Computed values

LDA gives ScAuO₂ (R-3m, No. 166) a volume per atom of 13.2 A^3/atom.
SevenNet-l3i5+D3(BJ) (machine-learned potential) gives BiTeF (P63mc) a volume per atom of 26.4 A^3/atom.
PBEsol predicts that LaScGa₂ (P4/mmm, No. 123) has a wavenumber of the lowest-lying optical phonon at the Brillouin zone centre (negative if imaginary) of 89.03 cm⁻¹.
PBEsol predicts that FeCoSi4 (I422) has an electronic DOS in a window of about ±0.4 eV centered on the Fermi energy of 0.562 states/eV per atom, a shear modulus (VRH average) of 115.9 GPa, a Hill Young's modulus E_H of 291.0 GPa, a C11 of 377.8 GPa, a C12 of 121.1 GPa and a C13 of 103.5 GPa.
r²SCAN predicts that InAl₂NAs₂ (P3m1, No. 156) has a ΔH_f of -0.37 eV per atom.
PBEsol gives In₂SbBi (I-42d, No. 122) (remark: doubtful) a κ_l,avg (300 K) of 4.001 W/(m K), a 300 K lattice thermal conductivity (LTC) transverse to the c axis of 4.058 W/(m K), a κ_L along the c axis at 300 K of 3.888 W/(m K) and an average κ_L at 300 K (isotopically pure) of 4.004 W/(m K).
PBEsol gives Li₂MgHfSe₄ (P2/m, No. 10) a wavenumber of the lowest-lying optical phonon at the Brillouin zone centre (negative if imaginary) of 50.15 cm⁻¹.
PBEsol predicts that MnFeZn₄ (P4/mmm, No. 123) (+1.6% [100] uniaxial strain) has a net spin moment of 0.80 μB/atom.
PBEsol+DMFT gives AlB2-type VB₂ (P6/mmm, No. 191) a maximum PM-phase persistent d-shell moment of 0.129 Bohr magnetons, a maximum instantaneous local moment of a d shell of 1.761 Bohr magnetons and a quasiparticle mass enhancement of 1.184.
HSE06 predicts that SrZn2In (F-43m) (on the lattice of SrMg2In) has an electronic DOS in a window of about ±0.2 eV centered on the Fermi energy of 0.458 states/eV per atom.
r²SCAN+SOC gives TiSSe (P2₁/m, No. 11) an electronic DOS in a window of about ±0.2 eV centered on the Fermi energy of 0.156 states/eV per atom.
HSE06 gives ordered HgSe₀.₆Te₀.₄ (R3m, No. 160) (keeping the Cd₅Se₃Te₂ lattice) a theoretical bandgap energy of 0.00 eV.
PET-OMat-S (machine-learned potential) gives Cu2CdGeS3Te (Cm) a ΔH_f of -0.33 eV per atom.
PET-OMat-S (machine-learned potential) gives HfS₂ (Fd-3m, No. 227) a κ_l,avg (300 K) of 4.086 W/(m K) and an average κ_L at 300 K (isotopically pure) of 4.102 W/(m K).
r²SCAN gives HgAlSF (P3m1) a theoretical bandgap energy of 1.56 eV.
HSE06 gives Pd₂AuAl₃ (P4/mmm, No. 123) a volume per atom of 14.8 A^3/atom.